Within RPBE//r2SCAN+rVV10, the reaction B2H6(g) → BH3* + BH3(g) (dissociative adsorption) at the two atoms of one dimer (bare Si and bare Si) on H-passivated Si(001)-2×1, except at the reaction site, with a single subsurface Ga atom just below that site (2.36 nm² surface cell) (remark: not checked against measurements) is found to have an energy of adsorption before reaction, with negative values for bound states of 0.20 eV, an energy of reaction between isolated reactants and isolated products of 1.29 eV and an energy of reaction from isolated reactants to isolated products, at the best site identified of 0.59 eV. The reaction Hf(NMe2)4 → Hf(NMe2)3* + NMe2* (dissociative adsorption) on MgO(100) surface without adsorbates (1.41 nm² surface cell) was studied in RPBE//r2SCAN+rVV10 (remark: not checked against measurements), where its energy of adsorption before reaction, with negative values for bound states equals 0.97 eV. Within HSE06-D3(BJ)//r2SCAN+rVV10, the reaction SiH2Cl2(g) → SiHCl2* + H* (dissociative adsorption) at two neighbouring atoms of a step's edge (bare C and bare C) on H-precovered 4H-SiC(0001) surface with bilayer steps, bare only where the reaction needs open sites (2.62 nm² surface cell) (remark: not checked against measurements) is found to have an energy of adsorption before reaction, with negative values for bound states of -0.45 eV and a reaction energy relative to the separated reactants of -4.10 eV. Within r2SCAN+rVV10, the reaction O-Zr(C5H5)(NMe2)2* + H → O-Zr(C5H5)(NMe2)* + HNMe2 (ligand's removal by a hydrogen atom; following O-H* + ZrCp(NMe2)3 → O-Zr(C5H5)(NMe2)2* + HNMe2; the grafted Zr is bonded to one O of the surface) on α-cristobalite SiO2(101) surface with a single-silanol density of 4.9 nm⁻² (1.63 nm² surface cell) (remark: not checked against measurements; the surface has already gained unpaired spins) is found to have an energy of adsorption before reaction, with negative values for bound states of -0.60 eV. The reaction SiH2Cl2(g) → SiH2Cl* + Cl* (dissociative adsorption; the two halves go to the two atoms of one dimer) at whichever two nearby dimer atoms give the lowest path (bare Si and bare Si) on clean Si(001)-2×1, strained by +1.5% in its plane (2.44 nm² cell) was studied in HSE06-D3(BJ)//r2SCAN+rVV10 (remark: not checked against measurements), where its energy of adsorption before reaction, with negative values for bound states equals -0.54 eV and its reaction energy relative to the separated reactants equals -2.55 eV. Within ωB97M-V//r2SCAN+rVV10, the reaction SiMe3(NMe2) → SiMe3* + NMe2* (dissociative adsorption) on bare β-Ga2O3(010) surface (1.37 nm² surface cell) (remark: not checked against measurements) is found to have an energy of adsorption before reaction, with negative values for bound states of -2.11 eV and a reaction energy relative to the separated reactants of -3.60 eV. Within HSE06-D3(BJ)//r2SCAN+rVV10 with a ωB97M-V cluster correction, the etch step Cl2(g) → Cl (held as an anion, near the surface but with no covalent bond to it) + Cl (on the site's own Ge and its neighbour Si), with the surface's Ge-Si (the named bond) parted (the first reaction of Cl2 near the Ge-Si dimer bond of (*Si)2(*SiCl)GeCl) on Si0.5Ge0.5(100) 2×1 with a single Cl bonded to each dimer atom (Si site with initial d(Si–Cl) = 2.04 Å and d(Si–Ge) = 2.38, 2.39, 2.46 Å, 1.22 nm² supercell) (remark: not checked against measurements; one random arrangement of the alloy) is found to have an energy of adsorption before the reaction step (negative if bound) of -0.18 eV and a reaction energy from the separated reactants to the product of 0.23 eV. The reaction SiH2Cl2(g) → SiHCl2* + H* (dissociative adsorption) at the two atoms of one dimer (bare Ge and bare Ge) on clean Ge(001)-(2×1) surface, εxx = εyy = −3.0% (2.41 nm² surface cell) was studied in RPBE//r2SCAN+rVV10 (remark: not checked against measurements), where its energy of adsorption before reaction, with negative values for bound states equals 0.24 eV and its reaction energy relative to the separated reactants equals -0.70 eV.